First-principles data

With DFT-r2SCAN, we obtain for the neutral hafnium vacancy in Hf2Ti2Al3 (Cmmm) (28-atom cell) an average outward relaxation of the first-neighbor shell around the defect of 0.020 Å and a largest displacement of a host atom of 0.142 Å.
With DFT-r2SCAN, we obtain for V9Mo2 (C2/m) an average bond length from Mo to its 8 closest atoms of 2.611 Å.